Simulation summary

According to harmonic transition-state theory on rev-vdW-DF2, the dissociation of adsorbed NH2NH into adsorbed NHNH and H on Ru(10-15) (remark: this method missed its lab check on barriers) has a base-10 logarithm of the forward reaction rate constant in s⁻¹ at 200 °C of 6.8, a base-10 logarithm of the forward reaction rate constant in s⁻¹ at 300 °C of 8.0, a base-10 logarithm of the forward reaction rate constant in s⁻¹ at 400 °C of 8.8 and a log10 of the reverse rate coefficient in s⁻¹ per surface site at 300 °C, for unit coverages of the reacting species of 2.0. At the harmonic transition-state theory on r²SCAN+rVV10//rev-vdW-DF2 level, surface decomposition of NH3* to NH2* + H* on the Si termination of tetragonal-phase MoSi2(112) (remark: the same calculation in rev-vdW-DF2 missed its lab check on barriers) shows a base-10 logarithm of the forward reaction rate constant in s⁻¹ at 200 °C of 4.4, a base-10 logarithm of the forward reaction rate constant in s⁻¹ at 300 °C of 5.7, a base-10 logarithm of the forward reaction rate constant in s⁻¹ at 400 °C of 6.7, a log10 of the reverse rate coefficient in s⁻¹ per surface site at 300 °C, for unit coverages of the reacting species of -1.2 and a reactive sticking coefficient at 300 °C (log10) of -1.0. According to harmonic transition-state theory on rev-vdW-DF2, Ti(C5H5)Cl3(ad) + AlH2(ad) → Ti(C5H5)Cl2(ad) + AlH2Cl(ad) on γ-TiAl(110) (Al-terminated) (remark: this method missed its lab check on barriers) has a common logarithm of the rate constant of the forward reaction in s⁻¹ per site, at 200 °C and unit coverages of 9.4, a common logarithm of the rate constant of the forward reaction in s⁻¹ per site, at 300 °C and unit coverages of 9.9 and a common logarithm of the rate constant of the forward reaction in s⁻¹ per site, at 400 °C and unit coverages of 10.3. According to harmonic transition-state theory on r²SCAN+rVV10//rev-vdW-DF2, the reaction NH2* → NH* + H* on Rh(111) precovered with 7.9 NH per nm² (1.01 nm² of surface per periodic cell) (remark: the same calculation in rev-vdW-DF2 missed its lab check on clean surfaces' barriers; the layer rearranges into a higher form than its reference, and a lower one may exist; the barrier may be too high, as the path starts above the reactants' lowest state; the slab's lower magnetic state isn't used) has a base-10 logarithm of the forward reaction rate constant in s⁻¹ at 200 °C of -0.7, a base-10 logarithm of the forward reaction rate constant in s⁻¹ at 300 °C of 1.7 and a base-10 logarithm of the forward reaction rate constant in s⁻¹ at 400 °C of 3.4. According to harmonic transition-state theory on r²SCAN+rVV10//rev-vdW-DF2, the dissociation of adsorbed BH2F into adsorbed BH2 and F on Mo(110) (remark: the same calculation in rev-vdW-DF2 missed its lab check on barriers) has a base-10 logarithm of the forward reaction rate constant in s⁻¹ at 200 °C of 6.4, a base-10 logarithm of the forward reaction rate constant in s⁻¹ at 300 °C of 7.5, a base-10 logarithm of the forward reaction rate constant in s⁻¹ at 400 °C of 8.3, a log10 of the reverse rate coefficient in s⁻¹ per surface site at 300 °C, for unit coverages of the reacting species of 3.1 and a reactive sticking coefficient at 300 °C (log10) of 0.0. At the harmonic transition-state theory on optB88-vdW//rev-vdW-DF2 level, the reaction Al(C2H5)2(dmap)* → Al(C2H5)(dmap)* + C2H5* on Al-terminated θ-CuAl2(001) (dmap: 1-dimethylamino-2-propoxide) (remark: the same calculation in rev-vdW-DF2 missed its lab check on barriers; the barrier may be far too high, as the path may not begin at the reactant's lowest pose) shows a base-10 logarithm of the forward reaction rate constant in s⁻¹ at 200 °C of 2.2, a base-10 logarithm of the forward reaction rate constant in s⁻¹ at 300 °C of 4.1, a base-10 logarithm of the forward reaction rate constant in s⁻¹ at 400 °C of 5.4, a log10 of the reverse rate coefficient in s⁻¹ per surface site at 300 °C, for unit coverages of the reacting species of 2.0 and a reactive sticking coefficient at 300 °C (log10) of 0.0. According to harmonic transition-state theory on rev-vdW-DF2, the reaction Co(CH3C(O)CHC(CH2)O)(acac)* → Co(acac)* + CH3C(O)CHC(CH2)O* on Co/Si-terminated CoSi(100) (acac: acetylacetonate) (remark: this method missed its lab check on barriers; DFT didn't follow the whole path) has a base-10 logarithm of the forward reaction rate constant in s⁻¹ at 200 °C of 3.7, a base-10 logarithm of the forward reaction rate constant in s⁻¹ at 300 °C of 5.5, a base-10 logarithm of the forward reaction rate constant in s⁻¹ at 400 °C of 6.7 and a log10 of the reverse rate coefficient in s⁻¹ per surface site at 300 °C, for unit coverages of the reacting species of -2.1. At the harmonic transition-state theory on r²SCAN+rVV10//rev-vdW-DF2 level, the reaction Ni(CH2CHCH2)(Cp)* → Ni(cyclo[CCHCHCHCH])(CH2CHCH2)* + H* on Al/Ni-terminated NiAl(110) (remark: the same calculation in rev-vdW-DF2 missed its lab check on barriers) shows a base-10 logarithm of the forward reaction rate constant in s⁻¹ at 200 °C of 6.1, a base-10 logarithm of the forward reaction rate constant in s⁻¹ at 300 °C of 7.1, a base-10 logarithm of the forward reaction rate constant in s⁻¹ at 400 °C of 7.9, a log10 of the reverse rate coefficient in s⁻¹ per surface site at 300 °C, for unit coverages of the reacting species of -2.3 and a reactive sticking coefficient at 300 °C (log10) of -4.1. At the harmonic transition-state theory on RPBE//rev-vdW-DF2 level, the reaction Ni(dmap)2* → Ni(dmap)* + dmap* on Si-terminated NiSi2(111) (dmap: 1-dimethylamino-2-propoxide) shows a base-10 logarithm of the forward reaction rate constant in s⁻¹ at 200 °C of 5.3, a base-10 logarithm of the forward reaction rate constant in s⁻¹ at 300 °C of 6.6, a base-10 logarithm of the forward reaction rate constant in s⁻¹ at 400 °C of 7.6, a log10 of the reverse rate coefficient in s⁻¹ per surface site at 300 °C, for unit coverages of the reacting species of -20.1 and a reactive sticking coefficient at 300 °C (log10) of -13.1. At the harmonic transition-state theory on rev-vdW-DF2 level, the bond-breaking step that turns adsorbed CH2CCHCCH into adsorbed CHCCHCCH plus hydrogen adatom on Al/Ir-terminated IrAl(110) (remark: this method missed its lab check on barriers) shows a base-10 logarithm of the forward reaction rate constant in s⁻¹ at 200 °C of 8.7, a base-10 logarithm of the forward reaction rate constant in s⁻¹ at 300 °C of 9.4, a base-10 logarithm of the forward reaction rate constant in s⁻¹ at 400 °C of 10.0, a log10 of the reverse rate coefficient in s⁻¹ per surface site at 300 °C, for unit coverages of the reacting species of 6.9 and a reactive sticking coefficient at 300 °C (log10) of 0.0. According to harmonic transition-state theory on optB88-vdW//rev-vdW-DF2, SiClF2* → SiClF* + F* on the Si-terminated Mo3Si(110) surface (remark: the same calculation in rev-vdW-DF2 missed its lab check on barriers) has a base-10 logarithm of the forward reaction rate constant in s⁻¹ at 200 °C of 5.9, a base-10 logarithm of the forward reaction rate constant in s⁻¹ at 300 °C of 7.1, a base-10 logarithm of the forward reaction rate constant in s⁻¹ at 400 °C of 8.0 and a log10 of the reverse rate coefficient in s⁻¹ per surface site at 300 °C, for unit coverages of the reacting species of 10.8. At the harmonic transition-state theory on r²SCAN+rVV10//rev-vdW-DF2 level, the reaction IrCp(CO)* → Ir(CO)* + (Cp)* on Ir(211) (remark: the same calculation in rev-vdW-DF2 missed its lab check on barriers; no saddle, as the path falls straight to the products) shows a base-10 logarithm of the forward reaction rate constant in s⁻¹ at 200 °C of 9.3, a base-10 logarithm of the forward reaction rate constant in s⁻¹ at 300 °C of 10.0, a base-10 logarithm of the forward reaction rate constant in s⁻¹ at 400 °C of 10.4 and a log10 of the reverse rate coefficient in s⁻¹ per surface site at 300 °C, for unit coverages of the reacting species of 5.8. At the harmonic transition-state theory on optB88-vdW//rev-vdW-DF2 level, the dissociation step *COH → *OH + *C on the (111) facet of Ni (remark: the same calculation in rev-vdW-DF2 missed its lab check on barriers) shows a base-10 logarithm of the forward reaction rate constant in s⁻¹ at 200 °C of -5.7, a base-10 logarithm of the forward reaction rate constant in s⁻¹ at 300 °C of -2.5, a base-10 logarithm of the forward reaction rate constant in s⁻¹ at 400 °C of -0.3 and a log10 of the reverse rate coefficient in s⁻¹ per surface site at 300 °C, for unit coverages of the reacting species of 1.3. According to harmonic transition-state theory on r²SCAN+rVV10//rev-vdW-DF2, the reaction Ru(acac)2* → Ru(CH3C(O)CC(CH3)O)(acac)* + H* on Ru/Si-terminated CsCl-type RuSi(110) (acac: acetylacetonate) (remark: the same calculation in rev-vdW-DF2 missed its lab check on barriers) has a base-10 logarithm of the forward reaction rate constant in s⁻¹ at 200 °C of -8.4, a base-10 logarithm of the forward reaction rate constant in s⁻¹ at 300 °C of -4.7, a base-10 logarithm of the forward reaction rate constant in s⁻¹ at 400 °C of -2.0 and a log10 of the reverse rate coefficient in s⁻¹ per surface site at 300 °C, for unit coverages of the reacting species of -2.0. According to harmonic transition-state theory on RPBE//rev-vdW-DF2, the reaction CuO(dmap)* → Cu(dmap)* + O* on Cu(111) (dmap: 1-dimethylamino-2-propoxide) (remark: the saddle has no imaginary mode on a rigid slab) has a base-10 logarithm of the forward reaction rate constant in s⁻¹ at 200 °C of 10.8, a base-10 logarithm of the forward reaction rate constant in s⁻¹ at 300 °C of 11.1, a base-10 logarithm of the forward reaction rate constant in s⁻¹ at 400 °C of 11.3 and a log10 of the reverse rate coefficient in s⁻¹ per surface site at 300 °C, for unit coverages of the reacting species of 11.9. At the harmonic transition-state theory on rev-vdW-DF2 level, the reaction TaF5* + H* → TaF4* + HF* on N-terminated ε-TaN(10-11) (remark: this method missed its lab check on barriers; a lower path, on which other bonds change too, may exist; only an estimate, as no saddle converged; a reactant or product has no intact minimum) shows a common logarithm of the rate constant of the forward reaction in s⁻¹ per site, at 200 °C and unit coverages of -17.4, a common logarithm of the rate constant of the forward reaction in s⁻¹ per site, at 300 °C and unit coverages of -12.0 and a common logarithm of the rate constant of the forward reaction in s⁻¹ per site, at 400 °C and unit coverages of -8.2. At the harmonic transition-state theory on RPBE//rev-vdW-DF2 level, the reaction Ni(cyclo[CCHCHCHCH])(Cp)* → Ni(Cp)* + cyclo[CCHCHCHCH]* on Ni/Si-terminated NiSi(111) (remark: the saddle has no imaginary mode on a rigid slab) shows a base-10 logarithm of the forward reaction rate constant in s⁻¹ at 200 °C of 12.7, a base-10 logarithm of the forward reaction rate constant in s⁻¹ at 300 °C of 12.6, a base-10 logarithm of the forward reaction rate constant in s⁻¹ at 400 °C of 12.6 and a log10 of the reverse rate coefficient in s⁻¹ per surface site at 300 °C, for unit coverages of the reacting species of 7.1. At the harmonic transition-state theory on rev-vdW-DF2 level, the reaction SiCl3N(CH3)2* → N(CH3)2* + SiCl3* on Si-terminated C49-TiSi2(021) (axes a < c < b) (remark: this method missed its lab check on barriers; only an estimate, as no saddle converged) shows a base-10 logarithm of the forward reaction rate constant in s⁻¹ at 200 °C of -4.6, a base-10 logarithm of the forward reaction rate constant in s⁻¹ at 300 °C of -1.6, a base-10 logarithm of the forward reaction rate constant in s⁻¹ at 400 °C of 0.5, a log10 of the reverse rate coefficient in s⁻¹ per surface site at 300 °C, for unit coverages of the reacting species of -7.9 and a reactive sticking coefficient at 300 °C (log10) of -13.7. According to harmonic transition-state theory on rev-vdW-DF2, the reaction COH* → OH* + C* on Al/Co-terminated CoAl(110) (remark: this method missed its lab check on barriers) has a base-10 logarithm of the forward reaction rate constant in s⁻¹ at 200 °C of 2.7, a base-10 logarithm of the forward reaction rate constant in s⁻¹ at 300 °C of 4.5, a base-10 logarithm of the forward reaction rate constant in s⁻¹ at 400 °C of 5.7 and a log10 of the reverse rate coefficient in s⁻¹ per surface site at 300 °C, for unit coverages of the reacting species of 2.8. According to harmonic transition-state theory on r²SCAN+rVV10//rev-vdW-DF2, surface decomposition of CH2N* to HCN* + H* on the Si termination of tetragonal-phase WSi2(112) (remark: the same calculation in rev-vdW-DF2 missed its lab check on barriers; the barrier may be too low, as DFT didn't follow the whole path) has a base-10 logarithm of the forward reaction rate constant in s⁻¹ at 200 °C of -0.3, a base-10 logarithm of the forward reaction rate constant in s⁻¹ at 300 °C of 2.1 and a base-10 logarithm of the forward reaction rate constant in s⁻¹ at 400 °C of 3.8. At the harmonic transition-state theory on r²SCAN+rVV10//rev-vdW-DF2 level, the reaction Al(C2H5)2(EtCp)* → Al(C2H5)(EtCp)* + C2H5* on Al-terminated RuAl(100) (remark: the same calculation in rev-vdW-DF2 missed its lab check on barriers) shows a base-10 logarithm of the forward reaction rate constant in s⁻¹ at 200 °C of 4.1, a base-10 logarithm of the forward reaction rate constant in s⁻¹ at 300 °C of 5.8, a base-10 logarithm of the forward reaction rate constant in s⁻¹ at 400 °C of 7.0, a log10 of the reverse rate coefficient in s⁻¹ per surface site at 300 °C, for unit coverages of the reacting species of 5.8 and a reactive sticking coefficient at 300 °C (log10) of -0.1. According to harmonic transition-state theory on rev-vdW-DF2, the reaction cyclo[CH(SiCl3)CHCHCHCH]* → cyclo[CH(SiCl2)CHCHCHCH]* + Cl* on Si-terminated CoSi2(111) (remark: this method missed its lab check on barriers) has a base-10 logarithm of the forward reaction rate constant in s⁻¹ at 200 °C of 0.2, a base-10 logarithm of the forward reaction rate constant in s⁻¹ at 300 °C of 2.5, a base-10 logarithm of the forward reaction rate constant in s⁻¹ at 400 °C of 4.0, a log10 of the reverse rate coefficient in s⁻¹ per surface site at 300 °C, for unit coverages of the reacting species of -2.2 and a reactive sticking coefficient at 300 °C (log10) of -9.2. According to harmonic transition-state theory on optB88-vdW//rev-vdW-DF2, the bond-breaking step that turns adsorbed (CH3)2NNH2 into adsorbed CH3N(CH3)NH plus hydrogen adatom on Hf/N-terminated HfN(100) (remark: the same calculation in rev-vdW-DF2 missed its lab check on barriers; the program warned about an electronic state; the barrier may be too low, as DFT didn't follow the whole path) has a base-10 logarithm of the forward reaction rate constant in s⁻¹ at 200 °C of 7.3, a base-10 logarithm of the forward reaction rate constant in s⁻¹ at 300 °C of 8.2, a base-10 logarithm of the forward reaction rate constant in s⁻¹ at 400 °C of 8.9, a log10 of the reverse rate coefficient in s⁻¹ per surface site at 300 °C, for unit coverages of the reacting species of -2.6 and a reactive sticking coefficient at 300 °C (log10) of 0.0. According to harmonic transition-state theory on RPBE//rev-vdW-DF2, SiFI_ad → SiF_ad + I_ad on δ-Ni2Si (100) (Ni-terminated, axes b < a < c) (remark: an adsorbate has partly split; the saddle is mainly another motion than the bond's breaking) has a base-10 logarithm of the forward reaction rate constant in s⁻¹ at 200 °C of 9.5, a base-10 logarithm of the forward reaction rate constant in s⁻¹ at 300 °C of 10.0 and a base-10 logarithm of the forward reaction rate constant in s⁻¹ at 400 °C of 10.3. According to harmonic transition-state theory on r²SCAN+rVV10//rev-vdW-DF2, CH2CC* → CHCC* + H* on the Si-terminated TaSi2(10-12) surface (remark: the same calculation in rev-vdW-DF2 missed its lab check on barriers) has a base-10 logarithm of the forward reaction rate constant in s⁻¹ at 200 °C of 5.8, a base-10 logarithm of the forward reaction rate constant in s⁻¹ at 300 °C of 7.0 and a base-10 logarithm of the forward reaction rate constant in s⁻¹ at 400 °C of 8.0.